DFT results

| Formula | Space group | Case | Theory | Remark | Result |
|---|---|---|---|---|---|
| CH$_{2}$CH$_{2}$OH/Ru(0001) precovered with dmbd at a density of 1.3 nm⁻² | - | 1.59 nm² cell, dmbd: 2,3-dimethylbutadiene | RPBE//rev-vdW-DF2 | the same calculation in rev-vdW-DF2 missed its lab check on clean surfaces; the clean surface's cell may differ in width | change in adsorption energy from the clean surface (positive if weaker) 0.21 eV |
| diamond cubic Si | Fd-3m | Te on Si's site next to interstitial F, charge 0, spin 1/2, about C3v symmetry, nucleus: Si with 1 F at 1.72 Å, 3 Si at 2.36 Å and 1 Te at 2.90 Å, 4.5 Å from the atom with the most spin | PBEsol on HSE06 geometries | the cell is far too small for this state; sensitive to the k-mesh | net spin on the atom (in its Voronoi cell) 0.006 electrons |
| homogeneous gas reaction in which NbHF$_{4}$ and AlH$_{3}$ swap ligands to yield NbH$_{2}$F$_{3}$ and AlH$_{2}$F | - | - | collision-limit rate theory on ωB97M-V//ωB97X-D3(BJ) | not checked against measurements; no saddle was found, and the real rate may be far lower; the pair may be trapped as a complex | log10 of an upper bound on the rate constant in cm³ molecule⁻¹ s⁻¹ (100 °C, high-pressure limit) -9.4; log10 of an upper bound on the rate constant in cm³ molecule⁻¹ s⁻¹ (200 °C, high-pressure limit) -9.3; log10 of an upper bound on the rate constant in cm³ molecule⁻¹ s⁻¹ (300 °C, high-pressure limit) -9.3; log10 of an upper bound on the rate constant in cm³ molecule⁻¹ s⁻¹ (400 °C, high-pressure limit) -9.2 |
| oxygen-vacancy–nitrogen complex near the interface of an amorphous HfO$_{2}$ film on amorphous SiO$_{2}$ | - | d$_{int}$ = 0.3 Å (in a-HfO$_{2}$, from interface #1) | HISS | one site in one model; one charge is only metastable; the glass itself may hold the carrier; the same calculation in HSE06 missed its lab check | transition level above valence band of amorphous HfO2 (+3/+2) -0.19 eV |
| reaction Si2H6* → 2 SiH3* on Si-terminated PtSi(011) (axes b < a < c) precovered with 5.1 F per nm² | - | simulation cell of 1.58 nm² in the surface plane | harmonic transition-state theory on optB88-vdW//rev-vdW-DF2 | the same calculation in rev-vdW-DF2 missed its lab check on clean surfaces' barriers; only an estimate, as no saddle converged | log10 of the backward rate constant in s⁻¹ (300 °C, per site at unit coverages) -7.1; log10 of the reaction probability per collision from the gas (300 °C, if the layer doesn't block it) -17.0 |
| fluorinated w-ZnO(10$\bar{1}$0), 11.9 F nm⁻² | - | surface Zn atom (bonded to F and 2 O, and to Cl of the adsorbate; 1.0 Å below the adsorbate-free surface's top heavy atom) beside reacted BCl3 (split into BCl2 (on O) and Cl (on Zn)), surface coverage 0.75 nm⁻² | r²SCAN ΔSCF on r²SCAN+rVV10 geometries | its lab check passed, but had no case like this; the surface is metastable, as it has a lower form; its calibration, in a metal, may not carry over; other products may be lower | core-level Zn 2p3/2 binding energy (from the vacuum level of the adsorbate-free surface, calibrated to one measured line) 1028.77 eV |
| CH3CH2SH(ads) on the clean (110) face of IrO$_{2}$ | - | intact molecule, surface coverage 0.83 nm^-2 | r²SCAN+rVV10 | the thin slab distorts; at best metastable, as a reacted form is lower in r2SCAN+rVV10 | net Bader charge on the adsorbate 0.43 e; work function change on adsorption -1.10 eV |
| low-cristobalite SiO$_{2}$(101) with 4.9 Si–CH$_{3}$ per square nanometre | - | etch step (*O)3Si(CH3) + HCl(g) → (*O)2SiCl(CH3) + *OH (HCl breaking the Si-O back bond), periodic slab with a lateral area of 1.63 nm² | r²SCAN+rVV10 | - | length of the new Si-Cl bond in the product 2.06 Å; length of the new O-H bond in the product 0.96 Å |
| a-Al$_{2}$O$_{3}$-coated a-In$_{3}$GaZn$_{2}$O$_{8}$ | - | W on In's site with added H (charge +3; spin moment 1 μB; 7.0 Å into the amorphous In3GaZn2O8 from the interface; nearest its centre are O at 1.0 Å, H at 1.5 Å and W at 1.5 Å) in a stack | PBEsol on HSE06 geometries | atoms' shifts narrowly missed their lab check; one small model of the interface; includes a wider rearrangement of the stack | initial-state O 1s binding-energy shift caused by the defect (one atom 1.0 Å from the defect's centre) 1.71 eV; initial-state O 1s binding-energy shift caused by the defect (one atom 2.2 Å from the defect's centre, the lower in value of 2 sorts there) 1.17 eV; initial-state O 1s binding-energy shift caused by the defect (one atom 2.2 Å from the defect's centre, the higher in value of 2 sorts there) 2.16 eV; initial-state O 1s binding-energy shift caused by the defect (one atom 2.4 Å from the defect's centre) 1.90 eV; initial-state O 1s binding-energy shift caused by the defect (one atom 2.6 Å from the defect's centre) 1.33 eV; initial-state In 3d binding-energy shift caused by the defect (one atom 2.8 Å from the defect's centre, the 3rd highest in value of 3 sorts there) 0.86 eV |
| amorphous Ga2O3 | - | O atom (bonded to 3 Ga; 2.91 Å from the defect) (the higher in coupling of 2 such) at interstitial H (charge -1; as H on metal; nearest metals Ga at 1.5 Å, Ga at 2.5 Å, Ga at 2.8 Å, Ga at 3.2 Å and Ga at 3.4 Å) | LAK on r²SCAN geometries | such values missed their lab check; a learned potential made the glass; usually not the lowest form at this charge | quadrupole coupling C_Q of ¹⁷O 5.19 MHz |
| nickel monogermanide | Pnma, #62 | MnP prototype, b < a < c setting, [010] tensile loading, other stresses relaxed to zero | r2SCAN | - | true tensile stress (at 11.2% tensile strain) 12.4 GPa; true tensile stress (at 11.9% tensile strain) 12.7 GPa; true tensile stress (at 12.2% tensile strain) 12.4 GPa; true tensile stress (at 12.5% tensile strain) 9.27 GPa |
| hydroxylated m-HfO$_{2}$(001) (7.6 bridging OH nm⁻²) | - | reaction O-H* + SiH3(NiPr2) → O-SiH3* + HNiPr2 (first ligand exchange), periodic cell with a 1.06 nm² cross section | HSE06-D3(BJ)//r²SCAN+rVV10 | not checked against measurements; other bonds change too | reaction energy (from the separated reactants to the separated products) -0.92 eV; reaction energy (from the separated reactants to the adsorbed products, before desorption) -1.78 eV; desorption energy of the gaseous product 0.86 eV |
| amorphous indium gallium zinc oxide with an atomic ratio of In:Ga:Zn = 2:1:3 | - | O atom (bonded to 4 In; 3.98 Å from the defect) at an O vacancy with one H 3.7 Å away (charge +1; as H on metal; the missing O was bonded to 3 In and 2 Zn; the metals nearest to the vacant site are Zn at 2.2 Å, In at 2.2 Å, In at 2.3 Å, In at 2.5 Å and Zn at 2.5 Å) | r2SCAN | not checked against measurements; a learned potential made the glass; without the cell's charged background, about 0.2 eV higher per unit of positive charge; with the core hole its sign may differ | initial-state O 1s binding-energy shift (relative to its element's mean in the defect-free film) 0.24 eV; initial-state O 1s binding-energy shift (relative to the same atom without the defect) 0.19 eV |
| aluminium nitride | - | substitutional hafnium impurity at the aluminum site adjacent to a substitutional yttrium impurity at the aluminum site, charge 0, spin 1/2, about C1 symmetry, nucleus: Al with 4 N at 1.87 to 1.89 Å, 3.18 Å from the atom with the most spin | HSE06 | - | quadrupole coupling eQVzz/h of ²⁷Al 1.71 MHz; field-gradient asymmetry η 0.45; net spin on the atom (in its Voronoi cell) 0.006 electrons; net s spin on the atom (in its PAW sphere) 0.002 electrons; net p spin on the atom (in its PAW sphere) 0.002 electrons |
| cation-deficient wurtzite Zn$_{0.67}$Mg$_{0.33}$O with 4.17% of cation sites vacant to compensate Sc on 8.33% of cation sites | - | zero stress, single Zn$_{26}$Mg$_{16}$Sc$_{4}$O$_{48}$ SQS, monodomain state | r²SCAN+rVV10 | functionals disagree widely | clamped-ion piezoelectric constant e33 -0.32 C/m²; internal-strain part of the piezoelectric constant e33 2.87 C/m² |
| rhenium | P6$_{3}$/mmc, #194 | O trapped at a vacancy, O coordination: 3 Re, incl. E$_{f}$(vacancy), O source: H$_{2}$O, H$_{2}$ released | PBEsol on rescaled r²SCAN geometries | not checked against measurements | solution energy (without zero-point energy) 3.93 eV; solution energy (with zero-point energy from r2SCAN) 3.72 eV |
| polar orthorhombic (Pca21) ZrO2 with Al on 3.12% of the cation sites and V on 3.12% of the cation sites | - | stress-free, one quasi-random Zr30AlVO64 cell | PBEsol | not checked against measurements | mean optical permittivity 5.58 |
| outward diffusion of O at the Si-terminated TaSi2(10-12) surface | - | the most weakly bound atom of an adsorbed layer of 9.8 O atoms/nm² (10 per cell), with the others left on the surface, from its most stable site up to 2.15 Å deep to that on the surface | rev-vdW-DF2 | not checked against measurements; a whole plane shifted sideways, so it may depend on the slab's size | overall barrier (without zero-point energy) 2.48 eV; zero-point correction to the barrier -0.03 eV; rate prefactor (300 °C) 7.2e+12 s⁻¹ |
| Mg solute at the Σ9 (114)[1$\bar{1}$0] STGB in fcc Rh | - | 0.82 solutes per nm² of boundary | PBEsol | the same calculation in r2SCAN missed its lab check | segregation energy from its most stable site in bulk Rh (negative if bound) (most stable site) -0.70 eV |
| gaseous WCl4(OiPr)2⁺ | - | doublet, cation of: tetrachlorodiisopropoxotungsten | ωB97X-D3(BJ) | the ion is at best metastable | zero-point energy 5.564 eV |
| alpha-aluminum(III) oxide | - | substitutional zirconium impurity at the aluminum site adjacent to an interstitial hydrogen atom, charge -2, spin 1, about C3 symmetry, nucleus: Al with 6 O at 1.84 to 1.98 Å, 4.77 Å from the atom with the most spin, mean of 3 alike | r²SCAN on HSE06 geometries | - | net spin on the atom (in its Voronoi cell) 0.003 electrons |
| clean monoclinic ZrO$_{2}$($\bar{1}$11) surface | - | Zn atom (bonded to 3 O of the surface) of the adsorbed product of the step ZnEt* → Zn* + Et* (earlier: ZnEt2 dissociates at its bond to Et), surface coverage 0.75 nm⁻² | PBEsol ΔSCF on r²SCAN+rVV10 geometries | not checked against measurements; the product may have lower forms; less sure, as electrons probably drifted into a level that the hole pulls down | core-level Zn 2p3/2 binding-energy shift (relative to Zn bonded to 2 C in gaseous ZnEt2) -0.64 eV |
| reaction Cu(iPr-amd)* → Cu(CH3CH(CH2)NC(CH3)NCH(CH3)CH3)* + H* on Al-terminated θ-CuAl2(001) precovered with 0.5 iPr-amd per nm² | - | 1.83 nm² cell, iPr-amd: N,N'-diisopropylacetamidinate | RPBE//rev-vdW-DF2 | the surface itself rearranges | activation barrier from the adsorbed reactant 2.09 eV; energy of the transition state relative to the gas-phase reactant -0.56 eV; energy of the transition state less that on the clean surface, both relative to the gas 0.72 eV |
| zirconium disilicide | Cmcm, #63 | interstitial zinc atom | PBEsol on r²SCAN geometries | not checked against measurements | solution energy (against bulk Zn) 2.10 eV |